Computed values

When Y2Zr3O9 (P1) is calculated with HSE, the enthalpy of formation is -3.65 eV per atom.
When Li6AgAlSn (P3m1) (treated as non-magnetic) is calculated with r²SCAN, the enthalpy of formation is -0.30 eV per atom.
When LiAl(TeO3)2 (P3m1) is calculated with r²SCAN, the enthalpy of formation is -1.82 eV per atom.
When LaCu2Sn2 (P4/nmm) is calculated with r²SCAN, the enthalpy of formation is -0.50 eV per atom.
When HgGa2Se2 (P-3m1) is calculated with r2SCAN+rVV10, the enthalpy of formation is -0.46 eV per atom.
We ran GGA-PBEsol on Sr2ScAsO6 (I4/m) and found that its enthalpy of formation is -2.74 eV per atom.
In experiments on CdSeO4 (phase not stated), the formation enthalpy is -151.3 kcal/mol (298 K). We ran r²SCAN on cadmium selenate (CdSeO4) (Pmn21) and found that its enthalpy of formation is -0.98 eV per atom.
We ran r2SCAN+rVV10 on Ti3C2Cl2 (P-3m1) and found that its enthalpy of formation is -1.48 eV per atom.
When indium selenochloride (InSeCl) (Pmmn) is calculated with r2SCAN+rVV10, the enthalpy of formation is -0.99 eV per atom.
We ran r²SCAN on Li3Ca4IrN4 (Pmmm) and found that its enthalpy of formation is -0.76 eV per atom.
We ran r2SCAN+rVV10 on TlSmS2 (R-3m) and found that its enthalpy of formation is -1.71 eV per atom.
We ran r²SCAN on BeGeF6 (R-3) and found that its enthalpy of formation is -2.86 eV per atom.
When CaCu2P2 (C2/m) (no spin) is calculated with r²SCAN, the enthalpy of formation is -0.66 eV per atom.
We ran r²SCAN on BaCuPb (P63/mmc) and found that its enthalpy of formation is -0.35 eV per atom.
We ran r²SCAN on La3Y3Ir2 (P21/m) and found that its enthalpy of formation is -0.55 eV per atom.
When Bi4SiO4(CO3)4 (I-42d) is calculated with HSE, the enthalpy of formation is -1.47 eV per atom.
When Mg2PCl (R-3m) is calculated with r²SCAN, the enthalpy of formation is -1.21 eV per atom.
Experimentally, AlF3 (trigonal, R-3c) has a formation enthalpy of -1510 kJ/mol (298.15 K). We ran r2SCAN+rVV10 on aluminium trifluoride (AlF3) (P6/mmm) and found that its enthalpy of formation is -3.89 eV per atom.
We ran r²SCAN on LaCo2B2C (I4/mmm) and found that its enthalpy of formation is -0.29 eV per atom.
We ran r2SCAN+rVV10 on Li4Zn5Si3 (P-6m2) and found that its enthalpy of formation is -0.13 eV per atom.
We ran GGA-PBEsol on CaCu3Zn2 (P6/mmm) and found that its enthalpy of formation is -0.19 eV per atom.
When Er3CuSiS7 (P63) is calculated with r²SCAN, the enthalpy of formation is -1.75 eV per atom.
When FeP2 (Pnnm) is measured, the formation enthalpy is -42 kcal/mol, or -0.607 eV/atom (298 K). We ran GGA-PBEsol on marcasite-type FeP2 (Pnnm) and found that its enthalpy of formation is -0.69 eV per atom.
We ran r²SCAN on Li2Ca2(CO3)3 (R32) and found that its enthalpy of formation is -2.24 eV per atom.
When Li5Pt4 (P-3m1) is calculated with GGA-PBEsol, the enthalpy of formation is -0.51 eV per atom.
When Sc2TiSb3 (R-3m) is calculated with GGA-PBE, the enthalpy of formation is -0.77 eV per atom.
When SnGe2Te3 (P3m1) is calculated with rev-vdW-DF2, the enthalpy of formation is -0.16 eV per atom.
We ran r2SCAN+rVV10 on CaLu2BiPo2 (P-3m1) and found that its enthalpy of formation is -1.17 eV per atom.
We ran r²SCAN on BiSn2Te2 (I4/mmm) and found that its enthalpy of formation is -0.17 eV per atom.
In the lab, LiAlH4 (P21/c) shows a formation enthalpy of -116.3 kJ/mol, or -0.2009 eV/atom (298.15 K). We ran PBE0 on beta-lithium alanate and found that its enthalpy of formation is -0.18 eV per atom.
We ran r²SCAN on CsTlBi2S4 (P2/m) and found that its enthalpy of formation is -0.69 eV per atom.
When Th2IrReI2 (R3m) is calculated with r²SCAN, the enthalpy of formation is -0.89 eV per atom.